* surface reaction NH₂* + O* ⟶ NH* + OH* on the Rh(100) slab: RPBE//rev-vdW-DF2 (remark: the barrier may be too low, as DFT didn't follow the whole path) reaction barrier referenced to the separately adsorbed reactants 0.54 eV